Computed values

Within HISS+SOC, InBSb2 (No. 115) (under uniaxial strain of +0.8% in the [001] direction) is found to have a mean density of states in a window of roughly ±0.2 eV centred on EF of 0.024 states/eV per atom.
Ag3BiS4 (I-42m) was studied in r²SCAN, where its mean density of states in a window of roughly ±0.2 eV centred on EF equals 0.416 states/eV per atom.
Within r²SCAN, CuLa2Si (No. 225) is found to have a mean density of states in a window of roughly ±0.2 eV centred on EF of 0.858 states/eV per atom, a ⟨vF⟩ of 2.704 10⁵ m/s, an orientationally averaged unscreened plasma frequency of 3.121 eV and a direction-averaged ρλ of 19.73 10⁻¹⁶ Ω m².
Within OFR2, Al5Ni (P4/mmm) is found to have a mean density of states in a window of roughly ±0.2 eV centred on EF of 0.385 states/eV per atom.